Computed values

Si3N4 on Si(001), Si atom (bonded to 2 N at 1.75 to 1.80 Å and 2 Si at 2.31 to 2.47 Å; 1.2 Å into the Si from the interface) in a stack
functional: PBEsol ΔSCF on HSE06 geometries
remark: atoms' shifts narrowly missed their lab check; one small model of the interface; the frozen core made Si's shifts 12% too large in test molecules
silicon 2p binding energy minus its average over the interior of the Si layer: 1.28 eV
initial-state Si 2p CLS (vs. Si interior average): 0.87 eV
screening contribution to the Si 2p binding energy shift relative to the average in the interior of the Si layer: 0.41 eV

amorphous In-Ga-Zn oxide (In:Ga:Zn = 3:1:2), Ga atom (neighbours O at 1.84, 1.85 and 1.89 Å; H at 1.55 Å; nearest metal Ga at 3.00 Å; 1.55 Å from the defect) at an O vacancy holding one H (charge -1; as H on metal; the missing O was bonded to 2 In and 1 Ga; nearest metals Ga at 1.8 Å, In at 2.2 Å, In at 2.4 Å, Ga at 3.4 Å and Zn at 3.5 Å)
functional: LAK ΔSCF on r²SCAN geometries
remark: not checked against measurements; a learned potential made the glass; it may ionize in a larger cell; metals trap two of the electrons, and in HSE06 such forms are almost never as stable as charge +1; without the cell's charged background, about 0.2 eV higher per unit of positive charge
core-electron binding energy shift ΔCEBE of Ga 2p from the Ga mean in the defect-free film: -0.08 eV

oxidative attack of H2O2 on the Si–Si bond of Si(OH)3–SiH3 (a cluster representing silicon) in water, with 4 extra water molecules treated explicitly, 1 mol L⁻¹ etchant, oxidation via a multistep mechanism
functional: r²SCAN-D4/SMD//B3LYP-D4
remark: this method missed its lab check
ΔGRC relative to isolated reactants (T = 25 °C): 9.2 kJ/mol
ΔG(separated reactants → intermediate adduct) at 25 °C: 53.5 kJ/mol
ΔG(isolated reactants → TS2) at 25 °C (Si-O formation, Si-Si and O-O cleavage and 2 H transfers in TS2): 47.2 kJ/mol
free energy of the product complex with respect to the isolated reactants at 25 °C: -534.8 kJ/mol

3C-CSi, phosphorus interstitial defect (P_{i})
functional: DD-RSH-CAM
remark: the guest may have taken a host atom's site
r_min(P–C), charge state q = +3: 1.78 Å

monoclinic ZrO2 (P21/c), vacancy of O next to a vacancy of O, charge -1, spin 1/2, on the O site with 4 Zr at a mean 2.21 Å and the O site with 4 Zr at a mean 2.21 Å, about Ci symmetry, nucleus: O with 3 Zr at 2.05 to 2.13 Å, 3.66 Å from the atom with the most spin, mean of 2 alike
functional: r²SCAN on HSE06 geometries
remark: in a test radical the isotropic part was over 25% off the all-electron value
a_iso(¹⁷O): -4.43 MHz
¹⁷O anisotropic HFCC A_aniso (A∥ = A_iso + 2A_aniso): -1.75 MHz

Rh(111) (clean surface), Cl atom (bonded to 3 Rh of the surface) of reacted SiCl4 (split into Cl3Si (on Rh) and Cl (on Rh)), adsorbate coverage of 1.01 per nm²
functional: r²SCAN+rVV10
remark: other products may be lower
shortest Cl–Rh_surf bond distance: 2.40 Å
d_max(Cl–Rh) to the surface: 2.43 Å
height z (z = 0 at the top heavy atom of the adsorbate-free surface): 1.9 Å

Si, iodine substitutional (I_{Si}), charge state +1, free-carrier scattering neglected, defect concentration 1 × 10²⁰ cm⁻³
functional: r²SCAN + T-matrix and Boltzmann transport
remark: this method missed its lab check on dopants that give free carriers; rough, as its electronic state depends on the k-points
lattice contribution to thermal conductivity at 300 K including boundary scattering with Lb = 20 nm: 12.6 W/m·K
lattice contribution to thermal conductivity at 300 K including boundary scattering with Lb = 100 nm: 22.2 W/m·K
lattice contribution to thermal conductivity at 300 K including boundary scattering with Lb = 1000 nm: 30.7 W/m·K

OH⁻-mediated Si–O bond scission in the SiO2 model cluster Si(OSiH3)2F-OSiH3 in water, 3 added explicit waters, c(etchant) = 1 mol/L, along the associative path
functional: ωB97M-V/C-PCM//B3LYP-D4
remark: this method missed its lab check
Gibbs free energy of activation ΔG‡ at 25 °C for the greatest climb from the reactants or any previously reached minimum: 47.0 kJ/mol
log10 of the Eyring rate constant per bond (s⁻¹) at 25 °C and 1 M etchant: 4.6

GaN with 8.33% cation-site La doping in the layered-hexagonal (h-BN-type) phase, layers held planar, epitaxially strained to the (0001) plane of the wurtzite phase at -1% biaxial strain, single Ga44La4N48 SQS
functional: r²SCAN+rVV10
average AIM (Bader) charge of Ga: 1.65 e
average AIM (Bader) charge of La: 1.87 e
average AIM (Bader) charge of N: -1.67 e

a-InGaZnO4 model prepared by cooling at 3 K/ps, Ga atom (bonded to 5 O; to 6 O without the defect; 2.21 Å from the defect) at an O vacancy holding one H (charge +1; as H on metal; the missing O was bonded to 2 In, 1 Ga and 1 Zn; nearest metals In at 2.1 Å, Zn at 2.2 Å, Ga at 2.2 Å, In at 2.8 Å and Ga at 3.3 Å)
functional: r²SCAN
remark: not checked against measurements; a learned potential made the glass; includes a lasting rearrangement of the glass; without the cell's charged background, about 0.2 eV higher per unit of positive charge; with the core hole its sign may differ
initial-state contribution to the Ga 1s binding energy shift from the average over Ga atoms in the defect-free film: 0.61 eV
initial-state Ga 1s core-level binding energy shift relative to the same atom in the defect-free structure: 0.51 eV

NiAl (Pm-3m), step along [010] on the Al-ended (100) surface, unreconstructed, one layer high, from the vicinal (501) surface with terraces 14.3 Å wide, second lowest-energy edge termination in PBEsol at midway chemical potentials, whose least coordinated atom is Al with 6 neighbours, with 0.5 more Al atoms per period than the crystal and its terraces would have
functional: RPBE on rescaled PBEsol geometries
remark: such dipoles came out smaller than the few measured ones
electric dipole moment of one repeat length of step (positive for work function change ΔΦ < 0): -0.091 D

gas-phase dissociative ionization e⁻ + Zr(vinyl)Cl3 → Zr(vinyl)Cl2⁺ + Cl + 2 e⁻
functional: r²SCAN-D4//ωB97X-D3(BJ)
remark: not checked against measurements
thermodynamic threshold energy at 0 K: 11.93 eV

substitutional Ir on the Ta site in amorphous Ta50N32O18, site-averaged
functional: RPBE on r²SCAN geometries
remark: not checked against measurements; a learned potential made the glass; some hops end in hardly any well; some hops differ from the host atom's; other atoms move most in some hops; sites were chosen for an easy hop of the host's atom
vacancy-hop activation energy relative to Ta self-diffusion (migration barrier difference minus binding energy): 0.25 eV

interstitial H defect in the near-interface region of an amorphous HfO2/monolayer WSe2 stack, 0.4 Å into the monolayer WSe2 from interface 1, bonded to 1 O at charge +1, bonded to 1 Hf at charge -1
functional: HISS
remark: one site in one model; its depth differs with its charge; the same calculation in HSE06 missed its lab check
effective U for charge state 0: -3.06 eV

P21/c ZrO2 with 6.25% of the cations replaced by Ag, charge-balanced by O vacancies at 4.69% site concentration, zero external stress, random alloy modelled by one Zr30Ag2O61 SQS
functional: HSE06
remark: not checked against measurements
⟨ε∞⟩: 4.47

one As atom filling a single Al vacancy in the top atomic layer of the Al-terminated (100) facet of RuAl
functional: BEEF-vdW on rescaled rev-vdW-DF2 geometries
remark: the same calculation in rev-vdW-DF2 missed its lab check on pure metals
ΔE for host + AsH3(g) → host with As in place of one Al + 3/2 H2(g) + Al(s): -0.60 eV
segregation energy ΔE_seg referenced to a like site 5.8 Å beneath the surface (negative values favour this site): -0.59 eV

reaction CoCp(CO)2* → Co(cyclo[CCHCHCHCH])(CO)2* + H* on Al/Co-terminated CoAl(110)
functional: r²SCAN+rVV10//rev-vdW-DF2
remark: the same calculation in rev-vdW-DF2 missed its lab check; it probably has a faster way to split; the slab's lower magnetic state isn't used
apparent activation barrier, referenced to the gas-phase reactant: -3.14 eV

reaction Ti(N(CH3)2)2(C2H4)Cl* → Ti(N(CH3)2)2Cl* + C2H4* on Al-terminated Al3Ti(110)
functional: optB88-vdW//rev-vdW-DF2
remark: this method puts whole depositions too far uphill
energy change of the surface reaction, each species adsorbed on its own: -0.13 eV

reaction CuO(hfac)* → Cu(hfac)* + O* on Cu(111), hfac: hexafluoroacetylacetonate
functional: optB88-vdW//rev-vdW-DF2
remark: this method puts whole depositions too far uphill
energy change of the surface reaction, each species adsorbed on its own: 0.21 eV

indium zinc oxide (amorphous, 1 In per 3 Zn), O atom (bonded to 1 In and 3 Zn; 3.40 Å from the defect) at an O vacancy (charge +2; the missing O was bonded to 2 In and 2 Zn; nearest metals In at 2.2 Å, Zn at 2.5 Å, Zn at 2.5 Å, In at 2.7 Å and In at 3.2 Å)
functional: r²SCAN
remark: not checked against measurements; a learned potential made the glass; without the cell's charged background, about 0.2 eV higher per unit of positive charge; with the core hole its sign may differ
initial-state contribution to the O 1s binding energy shift from the average over O atoms in the defect-free film: 0.01 eV
initial-state O 1s core-level binding energy shift relative to the same atom in the defect-free structure: 0.07 eV

HfO4Zr (Pc), nitrogen interstitial defect (N_{i}), +1 charge state, polar o-phase, Hf and Zr ordered on alternate (001) planes
functional: r²SCAN
remark: such values missed their lab check, which had only other elements; the frozen core may make Hf's shifts 10 to 20% too large
initial-state Hf 4f core-level binding energy shift relative to the pristine crystal for an atom 2.2 Å from the defect center: -0.08 eV
initial-state Hf 4f core-level binding energy shift relative to the pristine crystal for an atom 3.1 Å from the defect center: 0.39 eV

gaseous tris(dimethylamido)bismuth (Bi(NMe2)3), C atom (bonded to 3 H and N; one of 6 alike), isolated molecular species
functional: RPBE ΔSCF on r²SCAN+rVV10 geometries
remark: its lab check passed, but lacked some of these elements
C 1s BE (vs. E_vac, one-point calibration to experiment): 290.69 eV
ΔBE(C 1s) vs. gas-phase CH4 (reference C bonded to 4 H): -0.16 eV

N_O in a-In2O3
functional: HISS
remark: a learned potential made the glass; not checked against measurements, and a related check on crystals missed; the sites that gave a value needn't be typical
intersite standard deviation of the energy change on filling the oxygen vacancy (per ½N2 consumed, vacant site charge 0, filled site charge -1, εF at the CBM): 0.42 eV
intersite standard deviation of the energy change on filling the oxygen vacancy (per ½N2 consumed, vacant site charge +2, filled site charge -1, εF at the CBM): 0.82 eV

As in place of one Nb atom 4.1 Å below the Si-terminated NbSi2(10-12) surface
functional: r²SCAN+rVV10 on rescaled rev-vdW-DF2 geometries
remark: the same calculation in rev-vdW-DF2 missed its lab check on pure metals; metastable, as a structure with a displaced host atom lies lower
ΔE for host + AsH3(g) → host with As in place of one Nb + 3/2 H2(g) + Nb(s): 4.00 eV